Simulation summary

Task: estimate the DFT-r2SCAN result for ThAl3 (#194) (face: (1 0 0), rich: Al).
Answer: surface energy of the lowest termination of (100) where Al is richest 1.24 J/m²